Compound, Symmetry, System, Method, Remark, Result
tetragonal K3OBr, "P4/mbm, tetragonal", "(100) surface plane, 10.9 Å slab", HSE06, -, theoretical direct band gap 1.551 eV
SnBiSbTe4, P2/m, -, SG4, -, theoretical direct band gap 0.304 eV
monoclinic Mg5CdS6, "C2/m, monoclinic", "(010) surface plane, 5.5 Å slab", HSE12, -, theoretical direct band gap 1.534 eV
WMoS3Se, Pmn21, "sheet, 1 layer", HSE06+D3, -, theoretical direct band gap 2.293 eV
Pb4SnSe2Te3, I4mm, "(100) surface, 8.9 Å film", HSEsol, -, theoretical direct band gap 1.095 eV
BiGaO3, Pcca, -, HSE06, -, theoretical direct band gap 3.176 eV
trigonal SrRhO6I, "P312, trigonal", "(11-20) surface plane, 10.4 Å slab", HSE06, -, theoretical direct band gap 2.518 eV
pyrite-type PtN2, -, "(001) surface plane, 4.8 Å slab", HLE17, doubtful: the cell's symmetry or starting geometry may have kept it from a lower structure, theoretical direct band gap 0.611 eV
monoclinic AgZnInTe3, "Cm, monoclinic", "(010) surface plane, 6.7 Å slab", PBEsol, -, theoretical direct band gap 0.932 eV
rhombohedral Ga2Al2N3P, "R3m, rhombohedral", "(11-20) surface plane, 6.5 Å slab", PBEsol, -, theoretical direct band gap 1.101 eV
monoclinic CsZnInP2, "C2/m, monoclinic", "(110) surface plane, 11.9 Å slab", HSE06, -, theoretical direct band gap 1.412 eV
monoclinic Cd6SSe4Te, "C2, monoclinic", -, GW (G₀W₀@r2SCAN), -, theoretical direct band gap 1.503 eV
orthorhombic La3SnSb2, "Immm, orthorhombic", "(100) surface plane, 9.0 Å slab", HSE06, doubtful, theoretical direct band gap 0.223 eV
ScInN2, P3m1, "(11-20) surface, 8.9 Å film", r2SCAN, -, theoretical direct band gap 1.238 eV
tetragonal CdZn2STe2, "I-4m2, tetragonal", "(100) surface plane, 4.2 Å slab", HISS, -, theoretical direct band gap 2.776 eV
orthorhombic BaTeI, "Immm, orthorhombic", "(010) surface plane, 6.5 Å slab", HSE06, -, theoretical direct band gap 2.795 eV
tetragonal La2PAs, "P4/mmm, tetragonal", -, r2SCAN, doubtful: the gap is so narrow that the bands may be crossed or inverted, theoretical direct band gap 0.077 eV
orthorhombic K2Pd3Te4, "Fmmm, orthorhombic", "(001) surface plane, 13.5 Å slab", HISS, -, theoretical direct band gap 1.344 eV
tetragonal CaLa2ThN4, "I4/mmm, tetragonal", "(100) surface plane, 7.7 Å slab", HSEsol, -, theoretical direct band gap 2.043 eV
rhombohedral In5NAs3Sb, "R3m, rhombohedral", "(11-20) surface plane, 6.3 Å slab", HSE06, -, theoretical direct band gap 1.146 eV
SnGeSe2, P21/c, "sheet, 1 layer", HISS, -, theoretical direct band gap 2.158 eV; mh* (harmonic average over directions) 0.230 m₀
monoclinic K2HgCl4, "C2/m, monoclinic", "(010) surface plane, 8.3 Å slab", HSE06, -, theoretical direct band gap 4.409 eV
orthorhombic YCuO3, "Pbcm, orthorhombic", -, r2SCAN+rVV10, -, theoretical direct band gap 1.558 eV
monoclinic Al5P3As2, "C2, monoclinic", "(100) surface plane, 13.2 Å slab", HISS, -, theoretical direct band gap 1.501 eV